TiSnSe4 (C2/m), sheet, 1 layer by HSE06+D3(BJ) -> density of states within about 0.2 eV of the Fermi level 0.161 states/eV per atom
tetragonal Nb₂MoZn (P4/mmm) by DFT-LDA -> density of states within about 0.4 eV of the Fermi level 0.601 states/eV per atom
1T-SiTe2 (P-3m1), Ti substituting for Si, 1 in 9 by HSE (remark: doubtful: it includes the strain energy of another functional's geometry) -> substitution energy -2.22 eV
monoclinic Cs₃GaP₂ (P2₁/c), mercury-on-gallium substitution (site 1 of 2), 1 of 8 replaced by revTPSS (remark: doubtful: it includes the strain energy of another functional's geometry) -> substitution energy 1.38 eV
orthorhombic Ga₄AlPSb₄ (Imm2) by PET-OMAD-S (machine-learned potential) -> bulk modulus 53 GPa
Sc₄Pt₂CuZn, (11-20) slab, ≈9-Å-thick layer, film plane {110} in the underlying cubic frame, outermost Cu exchanged for Ni by GGA-PBEsol -> density of states within about 0.2 eV of the Fermi level 0.808 states/eV per atom
NiSbTe (P213) by DFT-LDA (remark: doubtful: it includes the strain energy of another functional's geometry) -> formation energy -0.25 eV/atom
orthorhombic Pd₃S (Cmcm), phosphorus-on-sulfur substitution, 1 of 8 replaced by HSE -> substitution energy -0.56 eV